With rev-vdW-DF2, we obtain for solid Ni(C14H20Si2) (C14H20Si2 has SMILES C[Si](C)(c1ccc[cH-]1)[Si](C)(C)[c-]1cccc1) (P21/c molecular crystal with 8 formula units in the primitive unit cell) a mean Ni-C bond length of 2.172 angstrom, a minimum intermolecular Si–H distance of 3.09 angstrom, a minimum intermolecular C–H distance of 2.68 angstrom, a closest intermolecular H···H contact of 2.18 angstrom and a minimum intermolecular Ni–C distance of 4.13 angstrom.